Within ωB97M-V/SMD//B3LYP-D4, the intermediate in the aqueous cleavage of the Si-O bond of Si(CH3)-O at a corner of the cage Si4O6, whose other corners bear H (a cluster model of a low-k organosilicate) by OH⁻ (3 further explicit waters, etchant at 1 mol/L, associative path; at this point: adduct) is found to have a Si-O Wiberg bond order (bond to the leaving group) of 0.41, a net atomic charge of the silicon centre from intrinsic atomic orbitals of 1.73 e and a q_IAO(leaving O) of -1.03 e.
Within ωB97M-V/SMD//B3LYP-D4, the third transition state in the aqueous cleavage of the Si-O bond of SiF3-OSiF3 (a cluster model of SiO2) by acid hydrolysis with H3O⁺ (3 further explicit waters, etchant at 1 mol/L, associative path; at this point: Si-O breaks and H transfer) is found to have a Si-O Wiberg bond order (bond to the leaving group) of 0.20, a net atomic charge of the silicon centre from intrinsic atomic orbitals of 2.09 e and a q_IAO(leaving O) of -0.96 e.